compound & symmetry & theory & isotropic Migdal–Eliashberg critical temperature [K] \\
\hline
hexagonal KYPt$_{2}$As$_{2}$ & P6$_{3}$/mmc, #194 & isotropic Eliashberg theory in PBEsol & 5.8 \\
tetragonal LiTi$_{2}$TcIn$_{2}$ & P4/mmm, #123 & isotropic Eliashberg theory in PBEsol & 2.1 \\
LuPb3 & Pm-3m & isotropic Eliashberg theory in PBEsol & 3.9 \\
tetragonal Zr$_{2}$Te & P4/nmm, #129 & isotropic Eliashberg theory in PBEsol & 0.0 \\
hexagonal NbBeSi & P6$_{3}$/mmc, #194 & isotropic Eliashberg theory in PBEsol & 0.4 \\
cubic Y$_{3}$GaN & Pm$\bar{3}$m, #221 & isotropic Eliashberg theory in PBEsol & 0.0 \\
ZrRu2Si2 & I4/mmm & isotropic Eliashberg theory in PBEsol & 0.3 \\
MoB4 & R-3m & isotropic Eliashberg theory in r2SCAN & 0.0 \\
hexagonal Mg$_{2}$Tl & P$\bar{6}$2m, #189 & isotropic Eliashberg theory in PBEsol & 0.6 \\
tetragonal YSbTe & P4/nmm, #129 & isotropic Eliashberg theory in PBEsol & 0.2 \\
orthorhombic Ra$_{2}$PtAu & Amm2, #38 & isotropic Eliashberg theory in PBEsol & 0.0 \\
tetragonal Pt$_{7}$Al & P4/mmm, #123 & isotropic Eliashberg theory in PBEsol & 0.8 \\
tetragonal BaIr$_{2}$BP & I4mm, #107 & isotropic Eliashberg theory in PBEsol & 0.0 \\
hexagonal Zr$_{6}$IrPb$_{2}$ & P$\bar{6}$2m, #189 & isotropic Eliashberg theory in PBEsol & 3.4 \\
tetragonal Nb$_{2}$RuH & I4/mcm, #140 & isotropic Eliashberg theory in PBEsol & 11.2 \\
B2 LaMg & - & isotropic Eliashberg theory in PBEsol & 0.7 \\